DFT results

cubic GaB₃P₄ (P4̄3m, #215) was studied in GFN1-xTB (tight binding) (remark: without LO-TO splitting), where its top zone-centre optical mode equals 648 cm⁻¹.

Within PBEsol, rhombohedral NiCoSi₄ (R3̄m, #166) is found to have a V/N of 12.6 Å³ per atom.

Within LDA, hexagonal Zn₅Ce (P6/mmm, #191) (+2.4% (112̄0) biaxial strain) is found to have a largest local spin magnetic moment μ_spin of 0.582 μB.

rhombohedral Mg₂AsBr (R3m, #160) (P = 8 GPa) was studied in vdW-DF-cx, where its V/N equals 23.4 Å³ per atom.

CuPt-ordered In₀.₅Al₀.₅P (R3m, #160) was studied in PET-MAD-S 1.6 (machine-learned potential), where its stiffness matrix element C44 equals 32.51 GPa, its Poisson's ratio (Hill) equals 0.282, its empirically estimated Vickers hardness equals 5.493 GPa, its polycrystalline longitudinal sound velocity equals 5.707 km/s, its polycrystalline transverse sound velocity equals 3.147 km/s and its Debye temperature (elastic) equals 367.0 K.

Within PBE, rhombohedral Sn₂LaBaO₆ (R32, #155) is found to have a density of 6.698 g/cm^3, an average nearest-neighbor distance ⟨dNN⟩ of 2.236 Å, a lattice parameter a of 5.999 Å, a unit cell dimension c of 14.55 Å and an average of the 3 shortest interatomic distances from the Ba site of 2.664 Å.

Within rigid-ion Morse (force field), monoclinic ordered Sn₀.₂₅Si₀.₇₅O₂ (P2/m, #10) ([010], [100] shear strain component = +1.8%) is found to have an energy relative to the unstrained structure of 0.676 meV per atom and a shear stress of 1.506 GPa.

Within non-SCC DFTB (tight binding), lonsdaleite (C) (P63/mmc) is found to have a theoretical minimum vertical band gap of 7.499 eV. Experiment gives C (diamond, Fd-3m) a smallest direct gap of 7.02 eV (single crystal, 295 K, reflectance).